crystal  symmetry  theory  mean atomic volume [Å^3/atom]
hexagonal Sr<sub>3</sub>RhPt<sub>2</sub>  P6<sub>3</sub>/mcm  r²SCAN+rVV10  27